[r2SCAN+rVV10] otherwise clean GaP(110) surface, reaction CH3* → CH3(g) (desorption of a radical) at a surface Ga atom, nothing adsorbed on one neighboring P, simulation cell of 1.25 nm²: initial-state length of the breaking Ga–C bond = 1.96 angstrom